Calculated properties

Q: What does PBE0@PBE give for ZrMg₄N₄ (space group P4̄3m) ((001) plane strained biaxially by +0.5%)?
A: The calculated lowest direct band-gap energy E_dir is 4.512 eV.